DFT results

At the HSE06 level, C10H12CuN8O (P-1) shows a theoretical smallest direct gap of 3.23 eV.
According to HSE06, Mn₂LiP₃O₁₀ (No. 11) has a theoretical smallest direct gap of 5.67 eV.
At the HSE06 level, Cs2P3 (Fddd) shows a theoretical smallest direct gap of 1.81 eV and a theoretical E_g (with SOC) of 1.70 eV.
At the HSE06 level, PaRbSeS₂ (No. 123) shows a theoretical smallest direct gap of 1.86 eV, a theoretical E_g (with SOC) of 1.56 eV and a theoretical minimum vertical band gap in the presence of SOC of 1.56 eV.